Computed values

crystal; space group; system; theory; result
AgInSe2; R-3m; Ta substituting for Ag, 1 in 13; r²SCAN+D3(BJ)-ATM; substitution energy -0.14 eV
AuSn3Te4; R3m; -; AM05; density of states within about 0.4 eV of the Fermi level 0.390 states/eV per atom